First-principles data

Formula & Space group & System & Theory & Result \\
\hline
palladium ditelluride & - & nanosheet, -2% equibiaxial in-plane strain & MACE-MPA-0 (machine-learned potential) & total energy per atom referenced to zero strain 6.187 meV per atom; average in-plane stress (tensile positive) -0.784 N/m \\
alumotantite (aluminum tantalate) & - & -1% axial strain in the [010] direction & PET-OMat-S (machine-learned potential) & total energy per atom referenced to zero strain 1.013 meV per atom; axial stress under uniaxial loading (tensile positive) -3.167 GPa \\
Co7W & No. 25 & ε_biax = +0.5% in the (100) plane & PET-OMat-S (machine-learned potential) & total energy per atom referenced to zero strain 0.592 meV per atom; ⟨σ_∥⟩ (tension positive) 1.657 GPa \\
CuMgP & No. 62 & ε_biax = -1% in the (100) plane & SevenNet-l3i5 (machine-learned potential) & total energy per atom referenced to zero strain 1.653 meV per atom; ⟨σ_∥⟩ (tension positive) -1.811 GPa \\